According to rev-vdW-DF2, SiHF* ⟶ SiH* + F* at the Si-terminated (011) facet of IrSi (lattice constants b < a < c) (remark: not checked against measurements) has a reaction energy (each species adsorbed separately) of 0.02 eV. According to PBEsol on r2SCAN+rVV10 geometries, Al-substituted perovskite SrTiO3 (1 Al_Ti + 1 H_i per 4 f.u.) (lowest arrangement found, stress-free, space group P1, pseudocubic axes a ≤ b ≤ c) (remark: not checked against measurements) has a mean Born effective charge of H along a of 0.73 e, a mean Born effective charge of H along b of 0.33 e and a mean Born effective charge of H along c of 0.86 e. At the ωB97M-V//ωB97X-D3(BJ) level, the electron-impact fragmentation of WOCl2 gas into the cation WCl2⁺ and the atomic anion O⁻ (remark: not checked against measurements; a ground state's spin is unsure) shows a thermochemical threshold energy at 0 K of 14.15 eV. According to DFT (PBEsol), cubic TiN (space group Fm-3m, no. 225) (under a constant hydrostatic tension of 2 GPa) has a lattice constant a of 4.213 Å. Experiment gives TiN (Fm-3m) at ambient pressure a = 4.23 Å. According to r2SCAN+rVV10, wurtzite AlN with Si on 2.08% of the cation sites and C on 2.08% of the anion sites (stress-free, one quasi-random Al47SiCN47 cell) has a volume per cation site of 20.75 Å³, a c/a ratio of 1.602 and a mean internal parameter u of 0.3817. According to PBEsol ΔSCF on HSE06 geometries, an O atom (bonded to 2 Al at 1.75 to 1.91 Å and 1 In at 2.21 Å; 2.5 Å from the defect's centre; 0.9 Å into the amorphous Al2O3 from the interface) at an O vacancy (charge 0; 0.1 Å into the amorphous In3GaZn2O8 from the interface) in a stack of amorphous Al2O3 on amorphous In3GaZn2O8 (remark: atoms' shifts narrowly missed their lab check; one small model of the interface; not converged with the cell's size; includes this model's interface dipole) has a core-level O 1s binding-energy shift (relative to the mean line inside the amorphous In3GaZn2O8 without the defect) of 0.40 eV, an initial-state part of the O 1s shift (relative to the mean line inside the amorphous In3GaZn2O8 without the defect) of -0.19 eV and a final-state (screening) part of the O 1s shift (relative to the mean line inside the amorphous In3GaZn2O8 without the defect) of 0.59 eV. At the HISS level, trivalent Si center back-bonded to two Si atoms and one O atom near the Si(001)/Al2O3 interface (0.6 Å into the Si from interface 2, the lower (001) face of Si against Al2O3, total charge 0, reaction: Si• + H2O → Si-OH + H) (remark: one path at one site in one model; the molecule starts bonded to another atom; the released atom ends up bonded, not free; an end point may not be fully relaxed; not checked against measurements) shows an energy of the initial state relative to the neutral dangling bond alone and H2O in the gas of -0.96 eV. At the r2SCAN + transition-state theory level, an O vacancy holding one H in amorphous In-Ga-Zn oxide (In:Ga:Zn = 4:2:3) (mean over sites) (remark: a learned potential made the glass; not checked against measurements; in r2SCAN it would probably ionise first at some sites) shows a log10 of the lowest-barrier hop's rate per second (charge +1, from H on metal to a hydroxyl, at 100 °C) of -0.4, a log10 of the lowest-barrier hop's rate per second (charge +1, from H on metal to a hydroxyl, at 250 °C) of 3.5 and a log10 of the lowest-barrier hop's rate per second (charge +1, from H on metal to a hydroxyl, at 400 °C) of 5.7.